Task: estimate the HSE06 on r²SCAN geometries result for an H atom (of a hydroxyl; nearest O at 0.991 and 1.72 Å; its O has Ga at 1.96 Å (which has 5 O), In at 2.25 Å (6 O), In at 2.43 Å (5 O)) at interstitial H (charge -1; as a hydroxyl; nearest metals Ga at 2.3 Å, In at 2.4 Å, In at 2.6 Å, Zn at 2.7 Å and In at 2.9 Å) in In-Ga-Zn oxide (amorphous, 2:1:2 metal atomic ratio) (remark: such values missed their lab check, which had only other elements; a learned potential made the glass; metals trap two of the electrons, and in HSE06 such forms are almost never as stable as charge +1).
Answer: ²H QCC (C_Q) 0.212 MHz and electric field gradient asymmetry parameter 0.11

Q: What does HSE06 on r²SCAN geometries give for an H atom (neighbours Ga at 1.68 Å (which has 4 O), In at 1.94 Å (5 O); nearest O at 2.56 and 2.64 Å) at an O vacancy holding one H (charge -1; as H on metal; the missing O was bonded to 2 In and 1 Ga; nearest metals Ga at 1.7 Å, In at 2.1 Å, Zn at 2.7 Å, In at 3.4 Å and Zn at 3.5 Å) in In-Ga-Zn oxide (amorphous, 4:2:3 metal atomic ratio) (remark: such values missed their lab check, which had only other elements; a learned potential made the glass; it may ionize in a larger cell; metals trap two of the electrons, and in HSE06 such forms are almost never as stable as charge +1; includes a lasting rearrangement of the glass)?
A: The ²H QCC (C_Q) is 0.071 MHz and the electric field gradient asymmetry parameter is 0.17.

Q: What does LAK on r²SCAN geometries give for an H atom (neighbours In at 1.85 Å (which has 4 O); nearest O at 2.52 and 2.60 Å) at an O vacancy holding one H (charge +1; as H on metal; the missing O was bonded to 3 Ga; nearest metals Ga at 1.6 Å, Ga at 2.1 Å, Ga at 2.7 Å, Ga at 2.8 Å and In at 3.3 Å) in amorphous InGaZnO₄ cooled from the melt at 3 K/ps (remark: such values missed their lab check, which had only other elements; a learned potential made the glass; includes a lasting rearrangement of the glass)?
A: The ²H QCC (C_Q) is 0.038 MHz and the electric field gradient asymmetry parameter is 0.32.

Q: What does r²SCAN give for an H atom (neighbours In at 1.75 Å (which has 4 O), In at 1.92 Å (5 O); nearest O at 2.40 and 2.50 Å) at interstitial H (charge -1; as H on metal; nearest metals In at 1.8 Å, In at 1.9 Å, Zn at 2.9 Å, In at 3.0 Å and Zn at 3.4 Å) in non-crystalline In-Zn oxide of metal composition In:Zn = 2:1 (remark: such values missed their lab check, which had only other elements; a learned potential made the glass; usually not the lowest form at this charge)?
A: The ²H QCC (C_Q) is 0.084 MHz and the electric field gradient asymmetry parameter is 0.11.

Task: estimate the HSE06 on r²SCAN geometries result for an H atom (of a hydroxyl; nearest O at 0.980 and 2.09 Å; its O has Ga at 1.89 Å (which has 4 O), In at 2.30 Å (6 O), In at 2.46 Å (5 O)) at interstitial H (charge -1; as a hydroxyl; nearest metals Ga at 2.4 Å, In at 2.6 Å, In at 2.7 Å, Ga at 2.8 Å and Ga at 2.9 Å) in non-crystalline In-Ga oxide of metal composition In:Ga = 1:1 (remark: such values missed their lab check, which had only other elements; a learned potential made the glass; the structure isn't a minimum in HSE06; metals trap two of the electrons, and in HSE06 such forms are almost never as stable as charge +1; includes a lasting rearrangement of the glass).
Answer: ²H QCC (C_Q) 0.255 MHz and electric field gradient asymmetry parameter 0.06

Task: estimate the r²SCAN result for an H atom (of a hydroxyl; nearest O at 0.990 and 1.61 Å; its O has Zn at 2.01 Å (which has 4 O), In at 2.17 Å (5 O), Zn at 2.32 Å (5 O)) at interstitial H (charge +1; as a hydroxyl; nearest metals Zn at 2.4 Å, Zn at 2.4 Å, In at 2.5 Å, Zn at 2.8 Å and In at 2.9 Å) in In-Ga-Zn oxide (amorphous, 5:1:6 metal atomic ratio) (remark: such values missed their lab check, which had only other elements; a learned potential made the glass).
Answer: ²H QCC (C_Q) 0.213 MHz and electric field gradient asymmetry parameter 0.07

Task: estimate the LAK on r²SCAN geometries result for an H atom (of a hydroxyl; nearest O at 0.974 and 2.00 Å; its O has Ga at 1.90 Å (which has 4 O), Zn at 2.00 Å (4 O)) at interstitial H (charge -1; as a hydroxyl; nearest metals Ga at 2.4 Å, Zn at 2.7 Å, Ga at 2.8 Å, Zn at 2.8 Å and Zn at 3.0 Å) in In-Ga-Zn oxide (amorphous, 3:1:1 metal atomic ratio) (remark: such values missed their lab check, which had only other elements; a learned potential made the glass; it may ionize in a larger cell; metals trap two of the electrons, and in HSE06 such forms are almost never as stable as charge +1; includes a lasting rearrangement of the glass).
Answer: ²H QCC (C_Q) 0.270 MHz and electric field gradient asymmetry parameter 0.05

Q: What does r²SCAN give for an H atom (neighbours Zn at 1.62 Å (which has 3 O), In at 2.05 Å (4 O); nearest O at 2.63 and 2.83 Å) at an O vacancy holding one H (charge -1; as H on metal; the missing O was bonded to 2 In, 1 Ga and 1 Zn; nearest metals In at 2.1 Å, Zn at 2.1 Å, Ga at 2.1 Å, In at 2.2 Å and Zn at 3.3 Å) in In-Ga-Zn oxide (amorphous, 2:1:3 metal atomic ratio) (remark: such values missed their lab check, which had only other elements; a learned potential made the glass; metals trap two of the electrons, and in HSE06 such forms are almost never as stable as charge +1; includes a lasting rearrangement of the glass)?
A: The ²H QCC (C_Q) is 0.065 MHz and the electric field gradient asymmetry parameter is 0.23.

Q: What does LAK on r²SCAN geometries give for an H atom (of a hydroxyl; nearest O at 0.995 and 1.74 Å; its O has Ga at 1.92 Å (which has 5 O), Zn at 2.00 Å (4 O)) at interstitial H (charge +1; as a hydroxyl; nearest metals Ga at 2.3 Å, Zn at 2.5 Å, Zn at 2.9 Å, In at 3.0 Å and In at 3.1 Å) in In-Ga-Zn oxide (amorphous, 2:2:1 metal atomic ratio) (remark: such values missed their lab check, which had only other elements; a learned potential made the glass)?
A: The ²H QCC (C_Q) is 0.208 MHz and the electric field gradient asymmetry parameter is 0.08.

Task: estimate the LAK on r²SCAN geometries result for an H atom (of a hydroxyl; nearest O at 1.010 and 1.62 Å; its O has Ga at 1.88 Å (which has 4 O), Zn at 2.05 Å (5 O), Zn at 2.24 Å (5 O)) at interstitial H (charge +1; as a hydroxyl; nearest metals Zn at 2.3 Å, Ga at 2.4 Å, Ga at 2.7 Å, Zn at 2.8 Å and Zn at 3.2 Å) in In-Ga-Zn oxide (amorphous, 1:1:4 metal atomic ratio) (remark: such values missed their lab check, which had only other elements; a learned potential made the glass; includes a lasting rearrangement of the glass).
Answer: ²H QCC (C_Q) 0.172 MHz and electric field gradient asymmetry parameter 0.10

Task: estimate the LAK on r²SCAN geometries result for an H atom (neighbours Ga at 1.60 Å (which has 3 O), In at 2.05 Å (5 O); nearest O at 2.74 and 2.77 Å) at an O vacancy holding two H (charge +2; as one H on metal and a hydroxyl; the missing O was bonded to 2 In and 2 Ga; nearest metals Ga at 2.0 Å, In at 2.2 Å, Ga at 2.2 Å, In at 2.7 Å and Ga at 3.4 Å) in amorphous In-Ga oxide (In:Ga = 3:1) (remark: such values missed their lab check, which had only other elements; a learned potential made the glass).
Answer: ²H QCC (C_Q) 0.086 MHz and electric field gradient asymmetry parameter 0.17

Task: estimate the HSE06 on r²SCAN geometries result for an H atom (neighbours In at 1.84 Å (which has 6 O), In at 2.02 Å (6 O), In at 2.18 Å (5 O); nearest O at 2.36 and 2.38 Å) at interstitial H (charge -1; as H on metal; nearest metals In at 1.8 Å, In at 2.0 Å, In at 2.2 Å, In at 3.0 Å and In at 3.4 Å) in amorphous In2O3 (remark: such values missed their lab check, which had only other elements; a learned potential made the glass; usually not the lowest form at this charge; includes a lasting rearrangement of the glass).
Answer: ²H QCC (C_Q) 0.047 MHz and electric field gradient asymmetry parameter 0.84

Task: estimate the HSE06 on r²SCAN geometries result for an H atom (neighbours Zn at 1.71 Å (which has 3 O), In at 1.94 Å (4 O), Zn at 1.98 Å (3 O); nearest O at 2.66 and 2.69 Å; H at 2.12 Å) at an O vacancy holding two H (charge 0; as two H on metals; the missing O was bonded to 1 In and 3 Zn; nearest metals Zn at 2.0 Å, Zn at 2.1 Å, In at 2.4 Å, Zn at 2.6 Å and Zn at 2.6 Å) in non-crystalline In-Zn oxide of metal composition In:Zn = 1:5 (remark: such values missed their lab check, which had only other elements; a learned potential made the glass).
Answer: ²H QCC (C_Q) 0.054 MHz and electric field gradient asymmetry parameter 0.69

Task: estimate the LAK on r²SCAN geometries result for an H atom (of a hydroxyl; nearest O at 0.978 and 2.07 Å; its O has Ga at 2.12 Å (which has 6 O), In at 2.18 Å (6 O), In at 2.33 Å (6 O)) at interstitial H (charge +1; as a hydroxyl; nearest metals In at 2.6 Å, In at 2.8 Å, Ga at 2.8 Å, In at 2.9 Å and Ga at 3.1 Å) in In-Ga-Zn oxide (amorphous, 2:1:1 metal atomic ratio) (remark: such values missed their lab check, which had only other elements; a learned potential made the glass).
Answer: ²H QCC (C_Q) 0.262 MHz and electric field gradient asymmetry parameter 0.06

Task: estimate the HSE06 on r²SCAN geometries result for an H atom (of a hydroxyl; nearest O at 0.986 and 1.91 Å; its O has In at 2.08 Å (which has 5 O), In at 2.28 Å (4 O), Zn at 2.29 Å (5 O)) at interstitial H (charge -1; as a hydroxyl; nearest metals Zn at 2.3 Å, In at 2.5 Å, In at 2.8 Å, Zn at 2.8 Å and Ga at 3.1 Å) in In-Ga-Zn oxide (amorphous, 1:1:2 metal atomic ratio) (remark: such values missed their lab check, which had only other elements; a learned potential made the glass; it may ionize in a larger cell; metals trap two of the electrons, and in HSE06 such forms are almost never as stable as charge +1; includes a lasting rearrangement of the glass).
Answer: ²H QCC (C_Q) 0.236 MHz and electric field gradient asymmetry parameter 0.06

Task: estimate the HSE06 on r²SCAN geometries result for an H atom (of a hydroxyl; nearest O at 0.976 and 2.00 Å; its O has Zn at 1.95 Å (which has 4 O), Zn at 2.00 Å (4 O), Zn at 2.33 Å (5 O)) at interstitial H (charge -1; as a hydroxyl; nearest metals Zn at 2.3 Å, Zn at 2.4 Å, Ga at 2.4 Å, Zn at 2.7 Å and Zn at 2.9 Å) in In-Ga-Zn oxide (amorphous, 1:3:6 metal atomic ratio) (remark: such values missed their lab check, which had only other elements; a learned potential made the glass; metals trap two of the electrons, and in HSE06 such forms are almost never as stable as charge +1).
Answer: ²H QCC (C_Q) 0.260 MHz and electric field gradient asymmetry parameter 0.04

Task: estimate the r²SCAN result for an H atom (of a hydroxyl; nearest O at 0.984 and 1.81 Å; its O has In at 2.12 Å (which has 5 O), In at 2.21 Å (6 O), Zn at 2.36 Å (5 O)) at interstitial H (charge +1; as a hydroxyl; nearest metals Ga at 2.5 Å, In at 2.5 Å, In at 2.5 Å, Zn at 2.7 Å and In at 3.3 Å) in In-Ga-Zn oxide (amorphous, 4:1:1 metal atomic ratio) (remark: such values missed their lab check, which had only other elements; a learned potential made the glass).
Answer: ²H QCC (C_Q) 0.238 MHz and electric field gradient asymmetry parameter 0.06

Q: What does r²SCAN give for an H atom (of a hydroxyl; nearest O at 0.971 and 2.23 Å; its O has Zn at 2.04 Å (which has 4 O), In at 2.13 Å (5 O), Zn at 2.36 Å (5 O)) at interstitial H (charge +1; as a hydroxyl; nearest metals Zn at 2.4 Å, Zn at 2.5 Å, In at 2.6 Å, Zn at 2.7 Å and Zn at 3.0 Å) in amorphous In-Ga-Zn oxide (In:Ga:Zn = 1:3:2) (remark: such values missed their lab check, which had only other elements; a learned potential made the glass)?
A: The ²H QCC (C_Q) is 0.283 MHz and the electric field gradient asymmetry parameter is 0.04.

Q: What does HSE06 on r²SCAN geometries give for an H atom (of a hydroxyl; nearest O at 0.974 and 2.41 Å; its O has In at 2.29 Å (which has 6 O), In at 2.34 Å (6 O), In at 2.43 Å (6 O)) at interstitial H (charge +1; as a hydroxyl; nearest metals In at 2.6 Å, In at 2.7 Å, In at 2.7 Å, Ga at 2.9 Å and In at 3.0 Å) in amorphous In-Ga-Zn oxide (In:Ga:Zn = 10:1:1) (remark: such values missed their lab check, which had only other elements; a learned potential made the glass)?
A: The ²H QCC (C_Q) is 0.276 MHz and the electric field gradient asymmetry parameter is 0.05.

Task: estimate the LAK on r²SCAN geometries result for an H atom (neighbours Ga at 1.63 Å (which has 4 O), Zn at 1.80 Å (5 O); nearest O at 2.31 and 2.44 Å) at interstitial H (charge -1; as H on metal; nearest metals Ga at 1.6 Å, Zn at 1.8 Å, Zn at 2.8 Å, Ga at 2.9 Å and Ga at 2.9 Å) in non-crystalline Ga-Zn oxide of metal composition Ga:Zn = 1:2 (remark: such values missed their lab check, which had only other elements; a learned potential made the glass; usually not the lowest form at this charge).
Answer: ²H QCC (C_Q) 0.061 MHz and electric field gradient asymmetry parameter 0.50

Q: What does HSE06 on r²SCAN geometries give for an H atom (neighbours In at 1.93 Å (which has 5 O), In at 1.97 Å (5 O); nearest O at 2.66 and 2.67 Å) at an O vacancy holding one H (charge +1; as H on metal; the missing O was bonded to 2 In and 2 Ga; nearest metals Ga at 2.1 Å, In at 2.2 Å, In at 2.2 Å, Ga at 2.4 Å and In at 3.5 Å) in In-Ga-Zn oxide (amorphous, 3:2:1 metal atomic ratio) (remark: such values missed their lab check, which had only other elements; a learned potential made the glass; the sign means little, as η is near 1)?
A: The ²H QCC (C_Q) is 0.032 MHz and the electric field gradient asymmetry parameter is 0.87.

Task: estimate the LAK on r²SCAN geometries result for an H atom (neighbours Ga at 1.64 Å (which has 3 O), Ga at 1.87 Å (4 O); nearest O at 2.50 and 2.59 Å) at an O vacancy holding one H (charge +1; as H on metal; the missing O was bonded to 3 Ga; nearest metals Ga at 1.8 Å, Ga at 2.0 Å, Ga at 2.3 Å, Ga at 3.3 Å and Zn at 3.4 Å) in non-crystalline Ga-Zn oxide of metal composition Ga:Zn = 2:1 (remark: such values missed their lab check, which had only other elements; a learned potential made the glass).
Answer: ²H QCC (C_Q) 0.082 MHz and electric field gradient asymmetry parameter 0.22